r2SCAN+rVV10 predicts that AgTeSe3 [C2/m] has a sunlight absorbed by an opaque piece of 47 %, a daylight through a 10 nm film of 13 %, a width of hyperbolic range of 0.00 eV and a mean interband ε2 from 800 to 2500 nm of 6.8.